Calculated properties

HSE06 on r2SCAN+rVV10 geometries run on h-BN-like GaN with 8.33% In substitution on the cation sublattice, layers constrained to be planar, Ga₄₄In₄N₄₈ SQS supercell, one configuration, coherent with wurtzite (0001) at +3% biaxial strain (remark: not checked against measurements) finished: valence band maximum relative to that of the wurtzite film, aligned at the anions = 0.28 eV, bottom of the conduction band relative to that in the wurtzite film after aligning at the anion sites = 0.32 eV